Simulation summary

We ran PET-OMat-S (machine-learned potential) on V6Ge2P [P-62m, hexagonal] and found that its bulk modulus is 173 GPa.
We ran PBEsol on Cu6InSn [Fm-3m, cubic] and found that its bulk modulus is 133 GPa.
We ran PET-OMat-S (machine-learned potential) on Pt8Sn [I4/mmm, tetragonal] and found that its bulk modulus is 221 GPa.
When Hf3TiBi2P2 [P3m1, trigonal] is calculated with PBEsol, the bulk modulus is 120 GPa.